Calculated properties

| compound | case | theory | remark | result |
|---|---|---|---|---|
| bare α-Al2O3(0001) | etch step (*F)2(*O)3AlF → the surface without it + AlF3(g) (AlF3 leaving; once the site has reacted with 3 HF), 1.37 nm² cell | RPBE//r2SCAN+rVV10 | not checked against measurements; it's only for a move to another site; the saddle may be that of another motion | activation energy 3.53 eV |
| a-Si<sub>3</sub>N<sub>4</sub> with 4.3 NH<sub>2</sub>/nm² and 4.3 NH/nm² | reaction W(CO)6 → WC6O6* (in which the surface's Si-N bond parts), lateral cell area: 1.16 nm² | HSE06-D3(BJ)//r2SCAN+rVV10 | r2SCAN+rVV10 missed its lab check on barriers; its edge-sharing tetrahedra may be unusually reactive; one patch of a glass that a learned potential made; the slab has a lower form | ΔE‡ (from the adsorbed state) 1.21 eV; apparent activation energy relative to the separated reactants 0.49 eV |
| (001)-(2×1) surface of Si, clean away from the reaction site | reaction H* + H* → H2(g) (recombinative desorption) at neighbouring atoms of two dimers in one row (Si-H and Ge-H), 2.36 nm² slab cell | r2SCAN+rVV10 | this method missed its lab check on barriers; the reference surface relaxed to a lower form | activation energy 1.91 eV; reverse barrier from the adsorbed products 0.46 eV |
| clean (100) surface of TiN | reaction [C2H3O2]* + Hf(NMe2)4 → NMe2* + [C2H3O2]Hf(NMe2)3* (Hf(NMe2)4 = tetrakis(dimethylamido)hafnium) at a full inhibitor layer of acetic acid (bound by AcOH → C2H3O2* + ½ H2; 5.6 per nm²), less one molecule per cell,, lateral cell area: 1.78 nm² | optB88-vdW//r2SCAN+rVV10 | not checked against measurements; its electronic state is in doubt | ΔE‡ (from the adsorbed state) 1.10 eV |
| methylated silica glass (SiCOH) with three Si atoms per methyl group (simulation cell Si<sub>30</sub>C<sub>10</sub>O<sub>55</sub>H<sub>30</sub>) | reaction Si-CH3 + HCl → Si-Cl + CH4 of one molecule with one Si-CH3 bond, at the bond with the lowest-energy activated complex found | r2SCAN+rVV10 | barely checked against measurements; the glass is a bond-switching model; probably about 0.2 eV too low, to judge by coupled cluster on molecules | barrier height from the molecule's lowest-energy configuration adjacent to the bond 1.95 eV |
| amorphous MoO3 with 4.1 OH per nm² (a model of molybdenum's native oxide) | reaction RuO4 → RuO4 (which only trades O with the surface, and is left with no bond to it), 1.46 nm² cell | optB88-vdW//r2SCAN+rVV10 | r2SCAN+rVV10 missed its lab check on barriers; from a constrained structure, not a true saddle; one patch of a glass that a learned potential made | ΔE‡ (from the adsorbed state) 1.09 eV; apparent activation energy relative to the separated reactants 0.54 eV |
| methylated amorphous SiO<sub>2</sub> with 2.8 Si-CH<sub>3</sub>/nm² and 1.4 OH/nm² (model of SiOCH) | reaction O-H* + Si2Cl6 → O-Si(SiCl3)Cl2* + HCl, lateral cell area: 1.45 nm² | r2SCAN+rVV10 | this method missed its lab check on barriers; one patch of a glass that a learned potential made; the slab may have a lower form | ΔE‡ (from the adsorbed state) 0.83 eV; apparent activation energy relative to the separated reactants 0.29 eV |
| (100) silicon with a 2×1 dimer reconstruction and every dimer atom singly F-terminated | etch step (*Si)2(*SiF)SiF + H2O(g) + H2O(g) → (*Si)2(*SiF)Si(OH) + HF(g) + H2O(g) (H2O replacing F, with a second H2O as the proton's relay), periodic slab with a lateral area of 1.18 nm² | HSE06-D3(BJ)//r2SCAN+rVV10 with a CCSD(T) cluster correction | r2SCAN+rVV10 missed its lab check on barriers; the saddle covers only part of the step | intrinsic activation barrier (referenced to the adsorbed reactants) 0.59 eV; E<sub>TS</sub> (relative to separated reactants) -0.40 eV; reverse barrier from the adsorbed products 0.27 eV; effective activation energy E<sub>a</sub>,eff (largest rise from any state to any subsequent state, desorption included) 1.27 eV |
| amorphous Si<sub>36</sub>N<sub>22</sub>C<sub>28</sub>H<sub>54</sub> (SiCN:H, [H] = 39 at.%) | reaction Si-H + H2 → Si-H + H2 of one molecule with one Si-H bond, at the bond with the lowest-energy activated complex found | r2SCAN on r2SCAN+rVV10 geometries | barely checked against measurements; the glass is a bond-switching model; probably about 0.2 eV too low, to judge by coupled cluster on molecules | barrier height from the molecule's lowest-energy configuration adjacent to the bond 1.61 eV |
| a-InGaZnO<sub>4</sub> surface, OH coverage 6.9 nm⁻² | reaction O-H* + O-BCl2* → (O)2BCl* + HCl (later ligand exchange; following O-H* + BCl3 → O-BCl2* + HCl; the grafted B is bonded to one O and one OH of the surface), 1.16 nm² slab cell | rev-vdW-DF2//r2SCAN+rVV10 | r2SCAN+rVV10 missed its lab check on barriers; a higher saddle may lie on the way; no saddle was found; one patch of a glass that a learned potential made | activation barrier from the start of the path 1.26 eV |
| bare Ru(0001) | reaction MoO2Cl2 → MoO2Cl* + Cl* at a full inhibitor layer of butylphosphonic acid (bound by BuPO3H2 → PC4H10O3* + ½ H2; 5.7 per nm²), 1.57 nm² cell | r2SCAN+rVV10 | not checked against measurements; an inhibitor lifts off the surface, over an unknown barrier; includes a rearrangement of the surface; the adsorbed precursor is ionized, so this holds only at about one per cell; the inhibitors move aside, over an unknown barrier; the reference layer relaxed to a lower form; the top may be a constrained point on the way into the layer | ΔE‡ (from the adsorbed state) 0.44 eV |
| PSG with a 1:8 P:Si atomic ratio (modeled as Si<sub>32</sub>P<sub>4</sub>O<sub>74</sub>) | reaction Si-O + HCl → Si-Cl + H-O of one molecule with one Si-O bond, at the bond with the lowest-energy activated complex found | r2SCAN on r2SCAN+rVV10 geometries | barely checked against measurements; the glass is a bond-switching model; probably about 0.2 eV too low, to judge by coupled cluster on molecules | barrier height from the molecule's lowest-energy configuration adjacent to the bond 0.96 eV |